When cubic Mo4FeS8 [F-43m, No. 216] is calculated with PBEsol, the crystallographic density Dx is 5.207 g/cm³, the avg. NN distance rNN is 2.297 Å, the a is 9.612 Å and the average distance from the Mo site to its 6 nearest neighbors is 2.442 Å.
When a freestanding sheet of Sc2Se2Te (biaxial in-plane strain ε = +0.75%) is calculated with PBE (remark: doubtful), the electron affinity (EA) is 4.89 eV.
We ran HSEsol on a sheet of HfS2 (+2% uniaxial strain along a shortest lattice vector, other dimensions held) and found that its calculated Eg (direct) is 2.812 eV.
Experiment gives CdCl2 (R-3m) a formation enthalpy of -92.149 kcal/mol (298 K). We ran PBE+D3(BJ) on rhombohedral CdCl2 [R-3m, No. 166] and found that its formation energy from the elements is -1.21 eV atom⁻¹.
We ran PBEsol on Sr3ReH7 [P63/mmc] and found that its hole effective mass (harmonic mean over directions) is 2.221 m_0.
We ran PBEsol on trigonal TaV2MoCN3 [P3m1, No. 156] (+2.4% biaxial strain in (0001), no Poisson relaxation) (remark: doubtful: it includes the strain energy of another functional's geometry) and found that its energy relative to the unstrained structure is 44.49 meV atom⁻¹.
We ran PBE on SnWO5 [Pm] (+1.2% uniaxial strain along [001]) and found that its cell volume per atom is 13.9 Å^3/atom.
We ran PET-OMat-S (machine-learned potential) on orthorhombic ScNbSi2 [Pmc2_1, No. 26] (-1% (001) biaxial strain) and found that its cell volume per atom is 16.3 Å^3/atom.
In experiments on Ta2O5 (phase not stated), the band gap is 4.2 eV (300 K). When orthorhombic Ta2O5 [Pmmn, No. 59] is calculated with optB88-vdW, the calculated band gap is 2.11 eV.
When L21 FeCo2In (+3% (001) biaxial strain) is calculated with PBEsol (remark: doubtful), the DOS within ~0.2 eV of EF is 0.386 states/eV per atom and the spin polarization near the Fermi level is 10.69 %.
We ran SevenNet-l3i5 (machine-learned potential) on monoclinic YTaS4 [C2/c, No. 15] and found that its bulk modulus is 70 GPa.
We ran PBEsol on a freestanding sheet of ZrPbPBr and found that its work function is 4.25 eV.
We ran LDA on orthorhombic WMoN2 [Pnnm, No. 58] (remark: doubtful: the cells may differ in a second way, such as a distortion that only some of them made, so their differences needn't come from the stated change) and found that its DOS within ~0.4 eV of EF is 0.430 states/eV per atom and its energy relative to the ordered Cm structure is 5.242 meV atom⁻¹.
When Sr2ZrSnO6 [P4/m] (-0.5% biaxial strain in the (110) plane) is calculated with PBEsol, the calculated band gap is 3.36 eV.
When rhombohedral AlH3 [R-3c, No. 167] (uniaxially strained by -2% along [0001]) is calculated with PBE (remark: without LO-TO splitting), the highest optical phonon frequency at Γ is 2004 cm-1.
When tetragonal MgMnCr4O8 [I-4m2, No. 119] is calculated with PBE+U, the cell volume per atom is 11.1 Å^3/atom.